## surface reaction HCOOH_ads → COOH_ads + H_ads on Mo(110) with 2.9 × 10¹⁴ cm⁻² of preadsorbed (CH₃)₃CN, supercell area of 1.75 nm²
r2SCAN+rVV10//rev-vdW-DF2 results
remark: not checked against measurements
energy change of the surface reaction, each species adsorbed on its own: -0.79 eV

## c-BN, pair made of magnesium substituting for boron and magnesium substituting for boron, charge -1, spin 1/2, about C2v symmetry, nucleus: B with 4 N at 1.46 to 1.60 Å, 1.46 Å from the atom with the most spin, mean of 2 alike
hybrid DFT (HSE06) results
remark: in a test radical the isotropic part was over 25% off the all-electron value
isotropic ¹¹B hyperfine coupling constant: -19.8 MHz
¹¹B anisotropic hyperfine constant b (A∥ = a + 2b): 2.31 MHz